crystal, symmetry, system, functional, remark, result
alpha-cristobalite GeO2, P41212, "+2% uniaxial strain along [100], other dimensions held", GGA-PBEsol, -, E_strain 0.645 meV per atom; tension-positive uniaxial stress 0.826 GPa
ReW2Te4Se2, "P3m1, #156", -, MS-PBEl, doubtful, magnetization M 0.02 Bohr magnetons per atom
In2CoSi2, "C2/m, #12", -, MACE-MPA-0 (machine-learned potential), -, lowest Γ-point phonon frequency excluding acoustic modes (imaginary reported as negative) 48.09 cm⁻¹
Rh2B3, "P6_3/mmc, #194", -, GGA-PBEsol, -, N(E) within ~0.2 eV of EF 0.429 states/eV per atom; VRH shear modulus G 90.70 GPa; VRH Young's modulus 245.3 GPa; elastic stiffness constant C11 318.7 GPa; elastic stiffness constant C12 210.9 GPa; elastic stiffness constant C13 242.4 GPa
Ni3RuY4, "I4/mmm, #139", -, r2SCAN+SOC, -, N(E) within ~0.4 eV of EF 0.594 states/eV per atom
C10H10O4Se2, P-1, -, rVV10, -, direction-averaged hole mass mh (harmonic mean) 1.368 m_e
PtY2, "Pnma, #62", -, PET-MAD-S 1.6 (machine-learned potential), -, volume per atom 24.9 Å³ per atom
Cu2SiS2Te, "Imm2, #44", -, HSE06 hybrid DFT, -, E_form -0.44 eV/atom